Simulation summary

SrPd2SnAs (P4/nmm, tetragonal); DFT (r2SCAN); palladium 4d occupation number per atom 9.3; DOS-weighted average of E − EF over occupied Pd 4d states -3.33 eV; tin 5s occupation number per atom 1.5; DOS-weighted average of E − EF over occupied Sn 5s states -7.56 eV; tin 5p occupation number per atom 3.0; DOS-weighted average of E − EF over occupied Sn 5p states -2.69 eV
NaTlAc2Te4 (P2/m, monoclinic); r2SCAN+rVV10; thallium 6s occupation number per atom 1.9; Tl 6s-band center vs. VBM (occupied states) -4.38 eV; thallium 6p occupation number per atom 1.1; actinium 6d occupation number per atom 1.8; actinium 5f occupation number per atom 0.4; Ac 5f-band center vs. VBM (occupied states) -2.59 eV
Ba2Mg3Ga2 (C2/m, monoclinic); DFT (r2SCAN); barium 5p occupation number per atom 6.0; DOS-weighted average of E − EF over occupied Ba 5p states -14.10 eV; gallium 4s occupation number per atom 1.7; DOS-weighted average of E − EF over occupied Ga 4s states -5.82 eV; gallium 4p occupation number per atom 3.6; DOS-weighted average of E − EF over occupied Ga 4p states -1.41 eV
ordered SrAg2Sb1.5As0.5 (P-4m2, tetragonal); r2SCAN+rVV10; arsenic 4s occupation number per atom 1.9; DOS-weighted average of E − EF over occupied As 4s states -10.73 eV; arsenic 4p occupation number per atom 3.9; DOS-weighted average of E − EF over occupied As 4p states -3.07 eV